Al5C5V2 in P63/mmc, #194
functional: r²SCAN
bulk modulus: 177 GPa